Calculated properties

Q: What does MACE-MPA-0 (machine-learned potential) give for NbRh₂ (Fd3̄m)?
A: The atomic volume is 16 Å3/atom.

Task: estimate the HSE03 result for AuCu₂AsTe₄ (I4̄2m).
Answer: average DOS within approximately ±0.2 eV of the Fermi level 0.106 states/eV per atom

Task: estimate the HSE06 result for NiAs-type IrSn (P63/mmc) (+1% biaxial strain in the (11-20) plane).
Answer: calculated Eg 0.0 eV

Q: What does GFN1-xTB (tight binding) give for Ga₅P₄Sb (I4̄m2)?
A: The elastic constant C44 is 39.71 GPa, the VRH Poisson's ratio is 0.286, the empirically estimated Vickers hardness is 4.991 GPa, the polycrystalline longitudinal sound velocity is 5.148 km s⁻¹, the speed of sound (shear waves, polycrystal) is 2.817 km s⁻¹ and the elastic Debye temperature θD is 325.6 K.

Task: estimate the r2SCAN result for ZrTa₂Rh₉ (P3̄m1).
Answer: calculated Eg 0.0 eV

Task: estimate the SevenNet-l3i5 (machine-learned potential) result for Sr₂OBrI (C2/m).
Answer: isotropic shear modulus μ (Hill approximation) 5.45 GPa, VRH-averaged elastic modulus E 14.80 GPa, VRH Poisson's ratio 0.357, polycrystalline longitudinal sound velocity 2.523 km s⁻¹, speed of sound (shear waves, polycrystal) 1.190 km s⁻¹ and elastic Debye temperature θD 122.7 K

Q: What does B1WC give for MgSO4 (I-4)?
A: The calculated Eg is 7.4 eV.

Q: What does HSE06 give for LuSbO₄ (C2/m)?
A: The calculated Eg is 4.3 eV.

Q: What does HSE06 give for PbSi₄C₄Sn (P3m1) (remark: without LO-TO splitting)?
A: The maximum zone-center phonon frequency (no LO-TO splitting) is 902 cm^-1.

Task: estimate the SevenNet-0 (machine-learned potential) result for Si₂Ge₃C (Imm2) (remark: doubtful: it relaxed to a cell whose proportions differ from the given one's by over 8%).
Answer: lowest Γ-point phonon frequency excluding acoustic modes (imaginary reported as negative) 101.6 cm^-1

Task: estimate the LDA result for Mg3Ga (Pm-3m).
Answer: lowest Γ-point phonon frequency excluding acoustic modes (imaginary reported as negative) 135.7 cm^-1

Q: What does r2SCAN give for TiAgAl₂ (P4mm) (remark: without LO-TO splitting)?
A: The maximum zone-center phonon frequency (no LO-TO splitting) is 324 cm^-1.

Task: estimate the PBEsol result for MgIn₂SnAs₄ (I4̄2m).
Answer: atomic volume 28 Å3/atom

Task: estimate the BEEF-vdW result for Ca2MnO3 (Immm).
Answer: heat of formation -2.5 eV/atom

Task: estimate the optPBE-vdW result for ScZr₄In (Cmmm).
Answer: heat of formation -0.2 eV/atom

Task: estimate the HSE06 result for ZnInF₆ (R3̄) (under +3.6% shear between [0001] and [11̄00]) (remark: without LO-TO splitting).
Answer: maximum zone-center phonon frequency (no LO-TO splitting) 561 cm^-1